| formula | system | functional | remark | bond length d(N-N) [Å] | highest local vibrational mode frequency of the defect (harmonic, frozen host) [1/cm] | mean atoms-in-molecules (AIM) charge of that nitrogen [e] |
|---|---|---|---|---|---|---|
| low-density amorphous InGaZnO4 (4.75 g/cm³) containing one interstitial N2 molecule | defect charge 0, in molecular form as N2, without metal–nitrogen bonding | r²SCAN | a learned potential made the glass | 1.092 | 2434 | 0.01 |